DFT results

Zn4Se3S (space group P-43m), S vacancy / r2SCAN with HSE06 band edges (remark: further charges may be stable) / transition level ε(+2/0) measured from the VBM: 1.50 eV / transition level ε(+2/0) measured down from the CBM: 1.09 eV / transition level ε(0/-2) measured from the VBM: 2.40 eV / transition level ε(0/-2) measured down from the CBM: 0.18 eV
Ga$_{0.031}$B$_{0.969}$N (space group F$\bar{4}$3m), random-alloy phase / DFT-HSE06 / calculated band gap including spin-orbit coupling: 5.71 eV / calculated E$_{g}$ bowing factor: 1.44 eV